DFT results

Crystal & Space group & System & Method & Remark & Result \\
\hline
Sr2NiWO6 & I4/m & - & r²SCAN+rVV10 & not the ground state & net magnetization 0.20 Bohr magnetons per atom \\
hexagonal TiMoGe₂ & P6̄m2 & - & PBE & - & a 3.043 Å; cell length c 8.049 Å; ρ 7.438 g/cm³; mean nearest-neighbour (NN) spacing 2.652 Å; minimum nearest-neighbour distance 2.633 Å \\
cubic Ti₃AlC & Pm3̄m & neutral C_{Al} center, 35-atom cell, μ_i = μ_i(pure element) & PET-OMAD-S (machine-learned potential) & - & E_form 2.53 eV \\
HfZr2TiSi4 & Pm & W substituting for Zr (site 1 of 2), 1 in 8 & r2SCAN & - & substitution energy 2.18 eV \\
tetragonal ordered Si₁.₅Ge₀.₅C(100) & I4̄m2 & 6.6 Å thick layer & PBE+D3(BJ) & doubtful: it includes the strain energy of another functional's geometry & surface formation energy 1.56 J m⁻² \\
monoclinic GaAl₂P₂As & Cm & - & r2SCAN & - & V/N 21.2 A^3/atom \\
3C-Ag & - & Pd_{Ag} center, 1 of 27 replaced & SevenNet-0 (machine-learned potential) & - & substitution energy -0.22 eV \\
rhombohedral GeSnPCl(112̄0) & R3m & 5.9 Å thick layer & PBE & - & VBM depth below vacuum 4.77 eV \\
CdSiSeTe2 & R3m & - & LDA & - & V/N 24.6 A^3/atom \\
As₂Te₃ & - & neutral v_{Te} center (site 2 of 2) in a sheet, supercell size: 30 atoms & r2SCAN & - & VBM depth below vacuum 5.10 eV \\
molybdomenite (PbSeO₃) & - & free-standing 2D crystal, layer count 3 & rVV10 & - & electron affinity 3.18 eV \\
cubic ordered Na₀.₇₅Li₀.₂₅H & Pm3̄m & - & PBE & - & computed energy band gap 3.53 eV \\
monoclinic ordered Sc₀.₅Al₀.₅BN₂ & Pm & - & PET-MAD-S 1.6+D3(BJ) (machine-learned potential) & - & VRH shear modulus G 106.7 GPa; E_Hill 275.1 GPa; maximum phonon frequency at Γ (simulation cell) 1091 1/cm \\
orthorhombic Li₃MnO₂F₂ & Cmmm & Cd_{Mn} center, 1 of 4 replaced & PBEsol & - & a 5.776 Å; unit cell dimension b 8.621 Å; cell length c 2.872 Å; average distance from the dopant site to its 4 nearest neighbors 2.138 Å; relative change in volume per atom 3.410 % \\
RuNiSi2 & P4/mmm & (110) surface, 8.2 Å film & PBE & - & near-Fermi-level density of states (DOS, window half-width ≈ 0.2 eV) 0.572 states/eV per atom \\
monoclinic CrBr₂ & C2/m & free-standing 2D crystal, 1-layer & r²SCAN+rVV10 & not the ground state & maximum spin magnetic moment on a single atom 3.553 μ_B \\